Computed values

hybrid DFT (HSE06) gives oxygen vacancy near the a-Hf₀.₅Zr₀.₅O₂/a-SiO₂ interface (5.6 Å into the amorphous Hf0.5Zr0.5O2 from interface 1, at a site bonded to 3 Zr) (remark: one site in one model; not converged with the cell's size; a lower structure may be missing; this method missed its lab check; includes rebonding) a vertical level above valence band of amorphous Hf0.5Zr0.5O2 (charge +2 to +1) of 5.16 eV, a relaxation energy after the vertical transition (charge +2 to +1) of 1.04 eV, a vertical level above valence band of amorphous Hf0.5Zr0.5O2 (charge +1 to +2) of 2.82 eV, a relaxation energy after the vertical transition (charge +1 to +2) of 1.29 eV and a mass-weighted displacement ΔQ between the charge states (+2/+1) of 3.8 amu^½ Å.